DFT results

Task: estimate the r2SCAN+SOC result for the (110) surface of chalcopyrite ZnSnN2 (I-42d) (6.7 Å film).
Answer: electron affinity (EA) 4.75 eV

Q: What does vdW-DF2 give for Pd4Cu5 (I4/mmm)?
A: The density of states within about 0.2 eV of the Fermi energy is 0.468 states/eV per atom.

Q: What does r2SCAN+rVV10 give for Pb2HgBr4 (#12)?
A: The volume per atom is 36.1 Å³/atom.

Q: What does hybrid DFT (HSE06) give for the point defect Au_Cu in Cu2SrO3 (#65) (1 in 12)?
A: The ΔE_sub is 1.43 eV.

Task: estimate the hybrid DFT (HSE06) result for the (11-20) Y3AsS2 surface (#164) (3.9 Å film).
Answer: work function φ 2.70 eV

Task: estimate the DFT (r2SCAN) result for RbKS (Pnma).
Answer: a-axis length 8.245 angstrom, unit cell dimension b 5.002 angstrom and c 9.456 angstrom

Task: estimate the hybrid DFT (HSE06) result for the (110) InZnAgPd surface (#216) (9.0 Å film) (remark: doubtful: it includes the strain energy of another functional's geometry).
Answer: surface energy σ 0.79 J m⁻²

Q: What does DFT-PBEsol give for the (100) surface of Sr2CuFeO3S (P4/nmm) (9.6 Å film)?
A: The surface energy σ is 0.89 J m⁻².

Task: estimate the TM result for the (001) Au6Pd2Cr surface (#12) (6.1 Å film) (remark: not the ground state).
Answer: work function φ 5.10 eV

Q: What does HSE03 give for the point defect v_B⁰ (4-fold site) in alpha-EuB3O6 (40-atom cell)?
A: The total spin moment ms of the cell is 21 μB and the highest spin magnetic moment among all atomic sites is 5.990 μB.

Q: What does r2SCAN+rVV10 give for the (100) AlCo3Ti2 surface (#65) (6.2 Å film) (remark: doubtful)?
A: The calculated band gap is 0.00 eV.

Task: estimate the PET-OMat-S (machine-learned potential) result for a neutral Ag vacancy (site 1 of 5) in Ag12CuIn3 (P4/mmm) (32-atom cell, from the pure elements).
Answer: E_form 0.60 eV